First-principles data

With HSE06, we obtain for a Cd substitutional on Ge (CdGe) in rutile GeO₂ (P4₂/mnm) (charge -1, spin 1/2, about D2h symmetry, nucleus: Ge with 6 O at 1.79 to 1.93 Å, 3.48 Å from the atom with the most spin, mean of 4 alike) (remark: the isotropic part lacks core polarization) a ⁷³Ge isotropic HF parameter a of 0.65 MHz and a ⁷³Ge axial hyperfine parameter b (defined by A∥ = a + 2b) of -0.04 MHz.
Calculations on interstitial Ti in diamond-cubic Ge (Fd-3m) (at the measured lattice, charge +2, spin 1, about C3v symmetry, nucleus: Ge with 4 Ge at 2.44 to 2.57 Å and 1 Ti at 2.58 Å, 2.58 Å from the atom with the most spin, mean of 3 alike) with r²SCAN on HSE06 geometries (remark: a mean over unlike nuclei or directions; the isotropic part lacks core polarization) yield a ⁷³Ge isotropic HF parameter a of 5.94 MHz and a ⁷³Ge axial hyperfine parameter b (defined by A∥ = a + 2b) of 0.24 MHz.
With PBEsol on HSE06 geometries, we obtain for a Ge substitutional on Ga adjacent to a N self-interstitial (Ge_Ga–Nᵢ) in GaN (charge +1, spin 1/2, about C1 symmetry, nucleus: Ge with 4 N at 1.80 to 1.88 Å, part of the defect, 2.66 Å from the atom with the most spin) (remark: the isotropic part lacks core polarization) a ⁷³Ge isotropic HF parameter a of -18.0 MHz and a ⁷³Ge axial hyperfine parameter b (defined by A∥ = a + 2b) of -2.15 MHz.
With PBEsol on HSE06 geometries, we obtain for Co on Si's site in zinc-blende SiGe (F-43m) (an ordered alloy, charge 0, spin 1/2, about C3v symmetry, nucleus: Ge with 4 Si at 2.39 to 2.40 Å, 6.05 Å from the atom with the most spin, mean of 3 alike) (remark: another electronic state than HSE06's; may be spin-contaminated; the isotropic part lacks core polarization) a ⁷³Ge isotropic HF parameter a of -7.10 MHz and a ⁷³Ge axial hyperfine parameter b (defined by A∥ = a + 2b) of -1.10 MHz.
Calculations on a Ge substitutional on Al adjacent to an Y substitutional on Al (GeAl–YAl) in AlN (charge 0, spin 1/2, about C1 symmetry, nucleus: Ge with 4 N at 1.91 to 1.96 Å, part of the defect and with the most spin) with HSE06 (remark: this charge is never the stable one; the isotropic part lacks core polarization) yield a ⁷³Ge isotropic HF parameter a of -261 MHz and a ⁷³Ge axial hyperfine parameter b (defined by A∥ = a + 2b) of -10.7 MHz.